Simulation summary

Q: What does ωB97M-V//ωB97X-D3(BJ) give for the gas-phase reaction HfCl4 + C6H5OH → Hf(OC6H5)Cl3 + HCl (second reactant: a molecular model of a phenolic hydroxyl; surface modeled: an oxidised carbon mask, or a resist) (remark: not checked against measurements)?
A: The activation enthalpy at 298 K relative to the separated reactants on the singlet surface is 6.8 kJ mol⁻¹.

Task: estimate the LAK on r²SCAN geometries result for an O atom (bonded to 3 In; 2.92 Å from the defect) (the higher in coupling of 2 such) at interstitial H (charge -1; as H on metal; nearest metals In at 1.8 Å, In at 2.6 Å, In at 2.7 Å, In at 3.0 Å and In at 3.1 Å) in amorphous In-Zn oxide (In:Zn = 5:1) (remark: such values missed their lab check; a learned potential made the glass; usually not the lowest form at this charge).
Answer: NQCC C_Q for ¹⁷O 4.27 MHz

Q: What does rev-vdW-DF2 give for CH₃CN adsorbed on the Mo (110) facet (remark: this method missed its lab check on binding energies)?
A: The Gibbs free energy change on adsorption (harmonic) at 200 °C and 10 Pa is -1.94 eV, the Gibbs free energy change on adsorption (harmonic) at 300 °C and 10 Pa is -1.68 eV and the Gibbs free energy change on adsorption (harmonic) at 400 °C and 10 Pa is -1.42 eV.

Q: What does ωB97M-V//ωB97X-D3(BJ) give for gaseous V(NH2)2 (name: diamidovanadium)?
A: The vanadium 3d content of the orbital vacated by vertical electron removal is 58 %, the vanadium 4s content of the orbital vacated by vertical electron removal is 36 %, the nitrogen 2p content of the orbital vacated by vertical electron removal is 4 % and the RMS radius of the orbital vacated by vertical ionization is 1.4 angstrom.